CsKCd2AsP (C2/m) | rev-vdW-DF2 (remark: doubtful: it includes the strain energy of another functional's geometry) | mixing enthalpy with respect to P-3m1 CsKCd$_2$P$_2$ and P-3m1 CsKCd$_2$As$_2$ 1.808 meV atom⁻¹